Compound & Symmetry & Case & Theory & Remark & Result \\
\hline
Ni$_{32}$B$_{24}$C & No. 5 & nonmagnetic calculation & r2SCAN meta-GGA & - & E$_f$ -0.23 eV atom⁻¹ \\
Sr7Pa4TiF44 & P1 & - & HSE06 hybrid DFT & - & calculated E$_g$ 2.95 eV \\
YMoF$_6$ & No. 148 & - & r2SCAN+U & - & incompressibility 6 GPa \\
ordered Sr$_{0.75}$Ca$_{0.25}$TiO$_3$ & No. 123 & - & HSE06 hybrid DFT & - & E$_f$ -3.26 eV atom⁻¹ \\
Y$_{36}$Mo$_5$TeO$_{72}$ & No. 2 & - & r2SCAN meta-GGA & - & cell volume per atom 13.5 Å3/atom \\
Hf$_2$CN & No. 166 & $\mathrm{Cl_{i}}$ & r2SCAN meta-GGA & - & net cell magnetic moment change ΔM for one added Cl atom 0.00 μB \\
Zn2GeSiP4 & I-4 & Tl on Zn's site & a hydrogen-like model (on r2SCAN's band mass) & a hydrogen-like estimate & donor level below the CBM 0.05 eV; distance of the deepest charge transition level from the closer band edge 0.05 eV \\
CaSi$_2$B$_2$O$_8$ & No. 2 & - & HSE06 hybrid DFT & - & calculated lowest direct bandgap 8.40 eV \\
Bi$_2$MoO$_6$ & No. 41 & $\mathrm{Pd_{Bi}}$ & the study of a defect (r2SCAN, against HSE06's band edges) & - & ΔH$_f$ of the defect at E$_F$ = E$_{VBM}$ + E$_g$/2 in its most favorable growth limit 1.59 eV \\
Sr$_4$Sb$_2$O & No. 107 & - & r2SCAN+rVV10 & - & cell volume per atom 30.2 Å3/atom \\
NaNbS$_2$ & No. 194 & $\mathrm{P_{S}}$ & a hydrogen-like model (on r2SCAN+rVV10's band mass) & a hydrogen-like estimate & distance of the deepest charge transition level from the closer band edge 0.07 eV; dopant acceptor level above the VBM 0.07 eV \\
Ti3GeN2 & P63/mmc & - & r2SCAN, at 300 K with vibrations & - & vibrationally corrected r²SCAN volume at 300 K 11.74 Å3/atom \\
GdCo$_2$Ni$_2$B & No. 35 & (110) surface plane & r2SCAN meta-GGA & - & surface energy σ 2.06 J m-2 \\
Ba2Mg17 & R-3m & - & r2SCAN+rVV10 & - & calculated E$_g$ 0.00 eV \\
Ba$_4$GeAs$_4$ & No. 218 & - & r2SCAN+rVV10 & - & E$_f$ -1.21 eV atom⁻¹ \\
Zr2FeNiSb2 & R3m & (11-20) surface, no spin & r2SCAN meta-GGA & - & surface energy σ 1.78 J m-2 \\